Computed values

Q: What does PBEsol give for trigonal Hf₃C₂O (No. 164)?
A: The bulk modulus is 225 GPa.

Q: What does PBEsol give for tetragonal sodium gallium iodide (Na₄GaI₅) (No. 87)?
A: The bulk modulus is 18 GPa.

Q: What does PET-OMAD-S (machine-learned potential) give for triclinic Li₂ZnCdIn₂Se₆ (No. 1)?
A: The bulk modulus is 38 GPa.

Task: estimate the PET-OMAD-S (machine-learned potential) result for MgBe3Se4 (P-43m).
Answer: bulk modulus 67 GPa

Task: estimate the PET-OMAD-S (machine-learned potential) result for monoclinic In₂Sc₃P₄N (No. 8).
Answer: bulk modulus 83 GPa

Task: estimate the MACE-MPA-0 (machine-learned potential) result for tetragonal hafnium ruthenium silicide (HfRu₂Si₂) (No. 139).
Answer: bulk modulus 201 GPa

Task: estimate the HSEsol result for monoclinic lead tantalum oxide (PbTa₂O₆) (No. 12).
Answer: bulk modulus 107 GPa

Q: What does PET-MAD-S 1.6 (machine-learned potential) give for Ba3RaPd2O6 (C2)?
A: The bulk modulus is 91 GPa.

Task: estimate the r2SCAN result for cubic Mo₃Cu intermetallic (No. 223).
Answer: bulk modulus 251 GPa

Task: estimate the PBEsol result for monoclinic Ti₄Si₃Ge (No. 8).
Answer: bulk modulus 151 GPa

Task: estimate the PBEsol result for tetragonal Hg₂SiTe₄ (No. 121).
Answer: bulk modulus 26 GPa

Task: estimate the r2SCAN result for tetragonal In₄PAsN₂ (No. 111).
Answer: bulk modulus 90 GPa